Simulation summary

At the r²SCAN level, Cs4NaPbNS3 [P1] shows a heat of formation of -0.98 eV/atom. According to r²SCAN, Ag2 F6 Li1 [Pc] has a heat of formation of -1.65 eV/atom. At the r²SCAN level, Ge1 Ni9 [Cmmm] shows a heat of formation of -0.07 eV/atom. At the LAK level, K2 P1 Rb1 [Fm-3m] shows a heat of formation of -0.32 eV/atom. At the r2SCAN+rVV10 level, Sc2GeSe5 [P1] shows a heat of formation of -1.32 eV/atom. At the r²SCAN level, Mn1 Pd7 [Fm-3m] shows a heat of formation of -0.20 eV/atom. At the r2SCAN+U level, Ba1 Fe2 O6 Ti1 [P3m1] shows a heat of formation of -2.52 eV/atom. At the r2SCAN+U level, B1 Bi1 Mn1 O4 [Pnma] shows a heat of formation of -2.04 eV/atom. At the r²SCAN level, O5 Sc3 [Pc] shows a heat of formation of -3.54 eV/atom. At the r²SCAN level, Ga2 Hf2 Nb1 Ti1 [P42/mmc] shows a heat of formation of -0.45 eV/atom. According to r²SCAN, CuZn2O3 [C2/c] has a heat of formation of -1.21 eV/atom. According to r2SCAN+U, La1 O12 Ti7 [P1] has a heat of formation of -3.20 eV/atom.